Calculated properties

Calculations on Cd4S3Te (P3m1) with DFT-PBE yield a calculated energy band gap of 0.00 eV.

Calculations on Sn7Si (No. 215) with revTPSS yield a V/N of 32.9 Å³/atom.